Simulation summary

(100)-oriented PdTl2Br2Cl4 surface (space group I4/mmm, No. 139), 10.4 Å thick | hybrid DFT (HSE06) | average nearest-neighbor distance ⟨d_NN⟩: 2.581 Å | vertical distance between the film's topmost and bottommost nuclei: 10.31 Å | minimum nearest-neighbour distance: 2.300 Å
Sc7Ga3N2 (scandium gallium nitride) (space group Cmmm, No. 65), neutral vacant Ga site (next to 2 Ga and 10 Sc), vs. pure elements, 24 atoms/cell | hybrid DFT (HSE06) (remark: doubtful: it includes the strain energy of another functional's geometry) | ΔE_f: 3.03 eV